First-principles data

A slab model of the (111) surface of Ta (≈10 Å thick, Ta → W substitution at the outermost Ta sites) was studied in PBE, where its work function Φ equals 4.24 eV.
Sn2GeSi5 (space group R3m) was studied in GFN1-xTB (tight binding), where its K0 equals 69 GPa.
ordered Hf₀.₅Ti₀.₅SiO₄ (space group No. 44) was studied in SevenNet-l3i5 (machine-learned potential), where its average volume per atom equals 9.9 Å3/atom.
The point defect Sb_{Ge} in GeSi₂N₄ (space group No. 9) (site fraction 1/4) was studied in PBEsol, where its unit-cell edge length b equals 9.518 Å and its lattice constant c equals 5.717 Å.
A sheet of beta-PbO (space group Pbcm) (1 layer) was studied in LDA, where its harmonic average of the effective mass of holes over crystal directions equals 1.268 m₀.
Within vdW-DF-cx, the (110) surface of ZrPdSn (space group F-43m) (6.7 Å film) is found to have a work function Φ of 4.26 eV.
Within PBEsol, PtPd3Ni2Si3 (space group Amm2) is found to have an a of 3.521 Å, a unit-cell edge length b of 10.58 Å, a lattice constant c of 6.273 Å, a ρ of 10.18 g/cm3, a ⟨dNN⟩ of 2.358 Å and a minimum atomic pair distance r_min of 2.302 Å.
An atomically thin sheet of Hf₂ZrSe₄Te₂ (space group No. 12) (1 ML) was studied in PBE+D3(BJ), where its cleaving energy equals 0.44 J/m².
Within r2SCAN, the (100) surface of TiMo (space group Cmmm) (4.7 Å film) is found to have a work function Φ of 3.49 eV.
Within PBE, a Cu₃Al₄(100) slab (space group No. 12) (d_slab = 8.8 Å) (remark: doubtful) is found to have a DOS within ~0.2 eV of EF of 0.394 states/eV per atom.
GeSb₂Te₄ (space group No. 166) was studied in PBEsol, where its DOS within ~0.4 eV of EF equals 0.462 states/eV per atom.
Within PBE, Sb substituting for Si (next to 4 Si) in Si4Ge3Sn (space group P3m1) (1 in 16) is found to have a substitution energy E_sub of 0.59 eV.
a ZrCuSiAs(100) slab (space group No. 129) (d_slab = 7.3 Å) was studied in optB88-vdW, where its DOS within ~0.2 eV of EF equals 0.512 states/eV per atom.
Within PW91, the point defect Ta_{Hf} (8-fold site) in ordered Hf₀.₇₅Ti₀.₂₅O₂ (space group No. 42) (site fraction 1/6) is found to have a maximum local spin moment of 0.446 Bohr magnetons.
Within MACE-MPA-0 (machine-learned potential), wolframite InNbO₄ is found to have a ΔEf of -2.35 eV atom⁻¹.
The point defect N_{O} in rutile HfO₂ (space group No. 136) (site fraction 1/16) was studied in PBEsol, where its a equals 4.856 Å, its lattice constant c equals 3.221 Å, its average distance from the impurity site to the 3 nearest atoms equals 2.137 Å and its volume change per atom equals 0.803 %.
ordered Sn₀.₂₅Si₀.₅Ge₀.₂₅O₂ (space group No. 5) was studied in PBEsol, where its CBM effective mass equals 0.60 m₀.
Within BLYP, a slab model of the (0001) surface of Ag (≈12 Å thick, Ag → Au substitution at the outermost Ag sites) (remark: doubtful) is found to have a work function Φ of 4.68 eV.
Within WC, a slab model of the (0001) surface of Zr₃Al (~10 Å thick) is found to have a DOS within ~0.2 eV of EF of 1.510 states/eV per atom.
an ordered Mg₀.₆Zn₀.₄O(010) slab (space group No. 71) (d_slab = 6.4 Å) was studied in PBE+D3(BJ) (remark: doubtful: it includes the strain energy of another functional's geometry), where its E_surf equals 1.22 J/m².
Within LDA, the neutral point defect V_{Ge} (site 2 of 5) in ordered Si₀.₅Ge₀.₅ (space group No. 1) (periodic cell with 30 atoms) (remark: doubtful: a label or description may not fit the structure that was computed) is found to have a net spin magnetic moment per cell of 0.002 Bohr magnetons and a maximum local spin moment of 0.000 Bohr magnetons.
Within MACE-MPA-0 (machine-learned potential), an Y₂HfGeO₇(010) slab (space group No. 8) (d_slab = 9.3 Å) is found to have an E_surf of 1.19 J/m².
Within r2SCAN, a B-Ta₂O₅(001) slab (d_slab = 13.4 Å) is found to have an EA of 5.50 eV. When Ta2O5 (phase not stated) is measured, the electron affinity is 3.3 eV.
Within PBE+D3(BJ), chalcopyrite AgGaS₂ is found to have a computed electronic band gap of 0.85 eV. When it is measured, the band gap is 2.73 eV.